formula & symmetry & system & theory & result \\
\hline
ordered ZnSe$_{0.5}$S$_{0.5}$ & #115 & temperature: 300 & Boltzmann equation in the hybrid HSE06 & orientation-averaged phonon thermal conductivity at 300 K calculated with the HSE06 hybrid functional 17.9 W/m-K; κ$_{L}$ along the lowest-κ direction at 300 K (HSE06, BTE) 16.53 W/m-K; ratio of largest to smallest principal lattice thermal conductivity at 300 K from the phonon Boltzmann equation at the HSE06 level 1.13; mean frequency-normalised phonon linewidth at 300 K from HSE06 Boltzmann transport 1.39 %; coherence (tunnelling) conductivity normalised to total κ$_{L}$ at 300 K (HSE06 + BTE) 0.41 % \\
Zn2Ni3O8 & C2/m & - & r2SCAN+U & four-phonon contribution to the total scattering rate of heat-carrying phonons at 300 K (BTE, r2SCAN+U) 6.1 % \\
ScTi$_{2}$O$_{4}$N & #63 & - & r2SCAN meta-GGA & volume per atom 11.9 Å³ per atom \\
Ti$_{5}$Cu$_{4}$B$_{8}$ & #71 & - & r2SCAN meta-GGA & ΔE$_{f}$ -0.79 eV/atom \\